Simulation summary

We ran harmonic transition-state theory on RPBE//rev-vdW-DF2 on the surface reaction CNH2* → CNH* + H* on the Si-terminated IrSi(011) surface (axes b < a < c) and found that its log10 k_fwd (s⁻¹) at 200 °C is 0.6, its log10 k_fwd (s⁻¹) at 300 °C is 2.7, its log10 k_fwd (s⁻¹) at 400 °C is 4.2 and its log10 of the backward rate constant in site⁻¹ s⁻¹ at 300 °C and unit coverages is 2.4.

We ran harmonic transition-state theory on r2SCAN+rVV10//rev-vdW-DF2 on the reaction Ru(CH2CHCHCH2)* → Ru(CH2CHCHCH)* + H* on Ru(10-11) (remark: the same calculation in rev-vdW-DF2 missed its lab check on barriers) and found that its log10 k_fwd (s⁻¹) at 200 °C is 11.5, its log10 k_fwd (s⁻¹) at 300 °C is 11.7, its log10 k_fwd (s⁻¹) at 400 °C is 11.9 and its log10 of the backward rate constant in site⁻¹ s⁻¹ at 300 °C and unit coverages is 6.7.

When CH2CH(CH2)O* → CH2CHO* + CH2* on Mo(110) is calculated with harmonic transition-state theory on rev-vdW-DF2 (remark: this method missed its lab check on barriers), the log10 k_fwd (s⁻¹) at 200 °C is 8.9, the log10 k_fwd (s⁻¹) at 300 °C is 9.7, the log10 k_fwd (s⁻¹) at 400 °C is 10.2 and the log10 of the backward rate constant in site⁻¹ s⁻¹ at 300 °C and unit coverages is 4.3.

When the reaction CH3C(CH2)CH3* → CH3C(CH2)CH2* + H* on Al/Rh-terminated RhAl(110) is calculated with harmonic transition-state theory on rev-vdW-DF2 (remark: this method missed its lab check on barriers), the log10 k_fwd (s⁻¹) at 200 °C is 6.8, the log10 k_fwd (s⁻¹) at 300 °C is 8.0, the log10 k_fwd (s⁻¹) at 400 °C is 8.8, the log10 of the backward rate constant in site⁻¹ s⁻¹ at 300 °C and unit coverages is 6.0 and the log10 γ at 300 °C, γ = reaction probability per gas-surface collision is -1.7.

When the reaction cyclo[CH(SiI3)CHCHCHCH]* → cyclo[CH(SiI2)CHCHCHCH]* + I* on Si-terminated PtSi(011) (axes b < a < c) is calculated with harmonic transition-state theory on optB88-vdW//rev-vdW-DF2 (remark: the same calculation in rev-vdW-DF2 missed its lab check on barriers), the log10 k_fwd (s⁻¹) at 200 °C is 6.6, the log10 k_fwd (s⁻¹) at 300 °C is 7.7, the log10 k_fwd (s⁻¹) at 400 °C is 8.5, the log10 of the backward rate constant in site⁻¹ s⁻¹ at 300 °C and unit coverages is -2.3 and the log10 γ at 300 °C, γ = reaction probability per gas-surface collision is 0.0.

We ran harmonic transition-state theory on optB88-vdW//rev-vdW-DF2 on dissociation of adsorbed CH3Br into CH3* and Br* on Si-terminated t-WSi2(112) (tetragonal) (remark: the same calculation in rev-vdW-DF2 missed its lab check on barriers) and found that its log10 k_fwd (s⁻¹) at 200 °C is 7.3, its log10 k_fwd (s⁻¹) at 300 °C is 8.1, its log10 k_fwd (s⁻¹) at 400 °C is 8.7, its log10 of the backward rate constant in site⁻¹ s⁻¹ at 300 °C and unit coverages is -12.1 and its log10 γ at 300 °C, γ = reaction probability per gas-surface collision is -2.8.

When the reaction Zr(CH3)* → Zr(CH2)* + H* on Si-terminated ZrSi2(021) (axes c < a < b) is calculated with harmonic transition-state theory on rev-vdW-DF2 (remark: this method missed its lab check on barriers; the barrier may be too low, as DFT didn't follow the whole path), the log10 k_fwd (s⁻¹) at 200 °C is 1.3, the log10 k_fwd (s⁻¹) at 300 °C is 3.0, the log10 k_fwd (s⁻¹) at 400 °C is 4.2 and the log10 of the backward rate constant in site⁻¹ s⁻¹ at 300 °C and unit coverages is 3.1.

We ran harmonic transition-state theory on rev-vdW-DF2 on cyclo[CH(CH3)CH2CH2CH2CH2]_ads → cyclo[C(CH3)CH2CH2CH2CH2]_ads + H_ads at the iridium (211) surface (remark: this method missed its lab check on barriers) and found that its log10 k_fwd (s⁻¹) at 200 °C is 9.7, its log10 k_fwd (s⁻¹) at 300 °C is 10.1, its log10 k_fwd (s⁻¹) at 400 °C is 10.3, its log10 of the backward rate constant in site⁻¹ s⁻¹ at 300 °C and unit coverages is 4.2 and its log10 γ at 300 °C, γ = reaction probability per gas-surface collision is 0.0.

When CuI* dissociation to Cu* and I* on the Al-terminated θ-CuAl2(001) surface is calculated with harmonic transition-state theory on r2SCAN+rVV10//rev-vdW-DF2 (remark: the same calculation in rev-vdW-DF2 missed its lab check on barriers; the saddle has no imaginary mode on a rigid slab; the surface itself rearranges), the log10 k_fwd (s⁻¹) at 200 °C is 10.7, the log10 k_fwd (s⁻¹) at 300 °C is 11.0, the log10 k_fwd (s⁻¹) at 400 °C is 11.1 and the log10 γ at 300 °C, γ = reaction probability per gas-surface collision is 0.0.

We ran harmonic transition-state theory on r2SCAN+rVV10//rev-vdW-DF2 on the surface reaction Ni(CO)2_ads → Ni(CO)_ads + CO_ads at the Ni/Si-terminated (111) surface of NiSi (remark: the same calculation in rev-vdW-DF2 missed its lab check on barriers; no saddle was found on the path) and found that its log10 k_fwd (s⁻¹) at 200 °C is 11.8, its log10 k_fwd (s⁻¹) at 300 °C is 12.0, its log10 k_fwd (s⁻¹) at 400 °C is 12.1 and its log10 of the backward rate constant in site⁻¹ s⁻¹ at 300 °C and unit coverages is 9.0.

We ran harmonic transition-state theory on r2SCAN+rVV10//rev-vdW-DF2 on the reaction Mo(C6H6)(NH2)* → Mo(C6H6)* + NH2* on Mo/N-terminated β-Mo2N(001) (remark: the same calculation in rev-vdW-DF2 missed its lab check on barriers) and found that its log10 k_fwd (s⁻¹) at 200 °C is 5.9, its log10 k_fwd (s⁻¹) at 300 °C is 7.1, its log10 k_fwd (s⁻¹) at 400 °C is 8.0 and its log10 of the backward rate constant in site⁻¹ s⁻¹ at 300 °C and unit coverages is 9.3.

When the dissociation of adsorbed CHNH into adsorbed CH and NH on the Si-terminated Mo5Si3(110) surface is calculated with harmonic transition-state theory on optB88-vdW//rev-vdW-DF2 (remark: the same calculation in rev-vdW-DF2 missed its lab check on barriers), the log10 k_fwd (s⁻¹) at 200 °C is 3.2, the log10 k_fwd (s⁻¹) at 300 °C is 5.0, the log10 k_fwd (s⁻¹) at 400 °C is 6.3 and the log10 of the backward rate constant in site⁻¹ s⁻¹ at 300 °C and unit coverages is -3.3.

We ran harmonic transition-state theory on RPBE//rev-vdW-DF2 on splitting of chemisorbed SiH2Br into adsorbed SiHBr and a hydrogen adatom on Si-terminated C54-type TiSi2(111) and found that its log10 k_fwd (s⁻¹) at 200 °C is 11.0, its log10 k_fwd (s⁻¹) at 300 °C is 11.3, its log10 k_fwd (s⁻¹) at 400 °C is 11.5 and its log10 of the backward rate constant in site⁻¹ s⁻¹ at 300 °C and unit coverages is 9.5.

We ran harmonic transition-state theory on r2SCAN+rVV10//rev-vdW-DF2 on the surface reaction Ru(CH3CH(CH2)CH3)Cl3(ads) → RuCl3(ads) + CH3CH(CH2)CH3(ads) on Al-terminated RuAl(100) (remark: the same calculation in rev-vdW-DF2 missed its lab check on barriers) and found that its log10 k_fwd (s⁻¹) at 200 °C is -2.4, its log10 k_fwd (s⁻¹) at 300 °C is 0.2 and its log10 k_fwd (s⁻¹) at 400 °C is 2.1.

We ran harmonic transition-state theory on rev-vdW-DF2 on the surface reaction Cu(CH3C(O)CHC(CH2)O)_ads → Cu_ads + CH3C(O)CHC(CH2)O_ads on Cu(111) (remark: this method missed its lab check on barriers) and found that its log10 k_fwd (s⁻¹) at 200 °C is 6.5, its log10 k_fwd (s⁻¹) at 300 °C is 7.6, its log10 k_fwd (s⁻¹) at 400 °C is 8.4 and its log10 of the backward rate constant in site⁻¹ s⁻¹ at 300 °C and unit coverages is 11.1.

When the reaction CH2CHCHCH2* → CH2CHCHCH* + H* on Si-terminated tetragonal MoSi2(112) is calculated with harmonic transition-state theory on rev-vdW-DF2 (remark: this method missed its lab check on barriers), the log10 k_fwd (s⁻¹) at 200 °C is -2.0, the log10 k_fwd (s⁻¹) at 300 °C is 0.6, the log10 k_fwd (s⁻¹) at 400 °C is 2.4, the log10 of the backward rate constant in site⁻¹ s⁻¹ at 300 °C and unit coverages is 1.9 and the log10 γ at 300 °C, γ = reaction probability per gas-surface collision is 0.0.